First-principles data

[r2SCAN-D4//ωB97X-D3(BJ)] gaseous YCl2(OtBu), name: (tert-butoxo)dichloroyttrium (remark: not checked against measurements): ionisation energy (vertical) = 9.45 eV, adiabatic ionisation potential (AIP) = 8.97 eV, electron affinity at the fixed neutral geometry = 1.06 eV, electron affinity (adiabatic) = 1.17 eV, VDE (anion) = 1.34 eV
[r2SCAN-D4//ωB97X-D3(BJ)] gaseous PtCl2(PMe3), name: dichloro(trimethylphosphine)platinum (remark: not checked against measurements): ionisation energy (vertical) = 7.95 eV, adiabatic ionisation potential (AIP) = 7.76 eV, electron affinity at the fixed neutral geometry = 1.06 eV, electron affinity (adiabatic) = 1.62 eV, VDE (anion) = 2.75 eV
[B2GP-PLYP-D3(BJ)//ωB97X-D3(BJ)] gaseous GeMe3(dmp), name: (3-dimethylaminopropyl)trimethylgermane (remark: not checked against measurements): ionisation energy (vertical) = 8.19 eV, adiabatic ionization energy (rearranged cation) = 7.13 eV
[r2SCAN-D4//ωB97X-D3(BJ)] gaseous Ge(Me-amd)2, name: bis(N,N'-dimethylacetamidinato)germanium (remark: not checked against measurements): ionisation energy (vertical) = 6.75 eV, adiabatic ionisation potential (AIP) = 6.23 eV
[CCSD(T)//ωB97X-D3(BJ)] gaseous BMe3(NMe3), name: trimethyl(trimethylamine)boron (remark: not checked against measurements): ionisation energy (vertical) = 9.49 eV, adiabatic ionisation potential (AIP) = 8.21 eV
[PBE0-D3(BJ)//ωB97X-D3(BJ)] gaseous CrOCl4, name: tetrachlorooxochromium (remark: not checked against measurements): ionisation energy (vertical) = 10.58 eV
[CCSD(T)//ωB97X-D3(BJ)] gaseous Al(CH2Ph)Cl2, name: (benzyl)dichloroaluminium: ionisation energy (vertical) = 8.79 eV, adiabatic ionisation potential (AIP) = 8.36 eV
[r2SCAN-D4//ωB97X-D3(BJ)] gaseous Co(NH2)(cod), name: amido(1,5-cyclooctadiene)cobalt (remark: not checked against measurements): ionisation energy (vertical) = 6.71 eV, adiabatic ionisation potential (AIP) = 6.13 eV, electron affinity (adiabatic) = 0.72 eV, VDE (anion) = 0.70 eV